First-principles data

According to r²SCAN, NbVAl2 in I4/mmm has a (ρλ)_max (worst transport axis) of 20.3 ×10⁻¹⁶ Ω m².
According to r²SCAN, In2La6Ru in P-62m, #189 has a (ρλ)_max (worst transport axis) of 36.8 ×10⁻¹⁶ Ω m² and a degree of transport spin polarisation of 22 %.
According to r²SCAN, CoPtSc2 in P4/mmm, #123 has a (ρλ)_max (worst transport axis) of 15.8 ×10⁻¹⁶ Ω m² and a degree of transport spin polarisation of 33 %.
At the r²SCAN level, Ga2PdPt2Sr in P-3m1, #164 shows a (ρλ)_max (worst transport axis) of 22.2 ×10⁻¹⁶ Ω m².
According to r²SCAN, LaNiRhSb2 in P4/nmm, #129 has a (ρλ)_max (worst transport axis) of 50.5 ×10⁻¹⁶ Ω m².
At the r²SCAN level, Nb2NiSe4 in C2/m, #12 shows a (ρλ)_max (worst transport axis) of 73.3 ×10⁻¹⁶ Ω m².
According to r²SCAN+rVV10, Ag2AlTeSe4 in P1 has a (ρλ)_max (worst transport axis) of 109 ×10⁻¹⁶ Ω m².
At the r²SCAN level, Ba2GeZn5 in Cmcm, #63 shows a (ρλ)_max (worst transport axis) of 40.9 ×10⁻¹⁶ Ω m².
At the r²SCAN level, Au7Ba2Bi in P-4m2, #115 shows a (ρλ)_max (worst transport axis) of 61.1 ×10⁻¹⁶ Ω m².
According to r²SCAN, Ag3AuZn2 in C2/m, #12 has a (ρλ)_max (worst transport axis) of 13.5 ×10⁻¹⁶ Ω m².
At the r²SCAN level, GaHfMn in P6_3/mmc, #194 shows a (ρλ)_max (worst transport axis) of 52.5 ×10⁻¹⁶ Ω m².
At the r²SCAN level, Ga2Pd6Sb in P-62m, #189 shows a (ρλ)_max (worst transport axis) of 15.2 ×10⁻¹⁶ Ω m².